{"compound": "tetragonal ordered Ca0.5Sr0.5TiO3", "space_group": "#99", "system": "+3% biaxial strain parallel to (001)", "method": "PBE", "unit cell dimension a [Å]": 4.009, "c [Å]": 7.764, "density [g cm⁻³]": 4.250, "mean nearest-neighbour distance [Å]": 2.078, "shortest Sr–neighbor distance in the first coordination shell [Å]": 2.712, "longest Sr–X distance (X = first-shell neighbor) [Å]": 2.931}
{"compound": "tetragonal InNaO (indium sodium oxide)", "space_group": "#123", "system": "-1% biaxial strain parallel to (001)", "method": "rev-vdW-DF2", "DOS within ~0.2 eV of EF [states/eV per atom]": 0.228, "mean magnitude of the group velocity on the Fermi surface [10⁵ m/s]": 5.703, "total energy per atom referenced to zero strain [meV per atom]": 1.053, "⟨σ∥⟩ (tension positive) [GPa]": -0.987}
{"compound": "FeSi-type PtAl", "system": "P = 8 GPa", "method": "optB88-vdW", "remark": "doubtful", "DOS within ~0.2 eV of EF [states/eV per atom]": 0.164}
{"compound": "tetragonal Pb4C3Ge", "space_group": "#115", "method": "PBEsol", "density [g cm⁻³]": 9.067, "mean nearest-neighbour distance [Å]": 2.365, "unit cell dimension a [Å]": 3.841, "c [Å]": 11.63, "mean first-shell distance ⟨R⟩ for the Pb site [Å]": 2.319}
{"compound": "hexagonal ordered Mg0.5Zn0.5O", "space_group": "#187", "system": "under uniaxial strain of +1.6% in the [0001] direction", "method": "PBEsol", "mean strain normal to the load axis [%]": -0.462}
{"compound": "LaGdO3", "space_group": "P3m1", "method": "PBE", "atomic volume [Å³ per atom]": 15.6}
{"compound": "C40 CrSi2", "space_group": "P6222", "system": "+1% uniaxial strain along [0001]", "experimental value": "unstrained CrSi2 (P6222): smallest direct gap 0.67 eV (optical absorption)", "method": "HSE06", "computed smallest direct gap [eV]": 1.650}
{"compound": "hexagonal AlB5As6", "space_group": "#187", "method": "PBE+D3(BJ)", "formation enthalpy [eV/atom]": 0.68}